Compound  Symmetry  Method  Remark  Mean magnitude of the group velocity on the Fermi surface [10⁵ m/s]
Cu1 La2 Pd1  Fm3̄m, no. 225  BEEF-vdW  doubtful  3.409